DFT results

AlIn$_{2}$PSb$_{2}$ (Imm2) | B3LYP | calculated bandgap energy 0.7 eV